Formula; Symmetry; Case; Theory; Remark; Result
lithium ruthenium hydride (Li₄RuH₆); #167; V_H⁰, 44-atom cell, from the pure elements; HSE06; -; formation energy 1.68 eV
MgPb₂S₂Se; #156; V_S⁰ (next to 6 Pb), 24-atom cell, from the pure elements; PBEsol; -; formation energy 2.07 eV
RaBiO₂I; #15; F_O, 1 in 12; HSE06; -; "unit-cell parameter a 6.200 Å; cell parameter along the b axis 14.80 Å; lattice parameter c 5.964 Å; change in average atomic volume 1.113 %"
trinickel silicide (Ni₃Si); #221; As_Ni, 1 in 24; optB86b-vdW; doubtful: it includes the strain energy of another functional's geometry; energy of substitution 1.85 eV
Zr₅TiPt₄Ni₂ intermetallic; #6; -; HSE06; doubtful: it includes the strain energy of another functional's geometry; formation energy -0.94 eV/atom
Hg2Zn3S2Te3; Imm2; (010) surface, 8.5 Å film; PBEsol; -; theoretical minimum direct band gap 0.571 eV
scheelite-type yttrium vanadate; -; H_O, 6.25% H; HSE06; -; "unit-cell parameter a 5.029 Å; lattice parameter c 11.18 Å; average distance from the dopant atom to the nearest neighboring atom 1.735 Å; change in average atomic volume 0.244 %"
TiNbV intermetallic; #129; (110) face, 6.7 Å film; PET-OMat-S (machine-learned potential); -; γ_surf 1.80 J/m²
hafnium zirconium nitride (Hf₆Zr₂N); #225; V_Zr⁰, 36-atom cell; r2SCAN; -; "mean outward relaxation of the nearest neighbours around the defect 0.029 Å; maximum host-atom displacement 0.054 Å"
gold aluminum sulfide (AuAlS₂); #13; V_S⁰, 32-atom cell; HSE06; -; "theoretical max. energy gap near EF 1.939 eV; theoretical ε(lowest unoccupied) − ε(highest occupied) 1.939 eV"
Sr2CoZnO2Se2; Cm; -; GAM; -; largest local spin magnetic moment μ_spin 2.233 μB
TaWRu₆ intermetallic; #123; -; HISS; -; N(E) within ~0.4 eV of EF 0.762 states/eV per atom